DFT results

* the second intermediate in the aqueous cleavage of the Ge-Si bond of GeH(SiH3)F-SiH3 (a cluster model of SiGe) by OH⁻, 3 further explicit waters, etchant at 1 mol/L, associative path; at this point: with the bond broken and a new group on the center: ωB97M-V/SMD//B3LYP-D4 leaving Si atom charge (IAO) -0.25 e, WBI(Ge–O, new bond) 0.81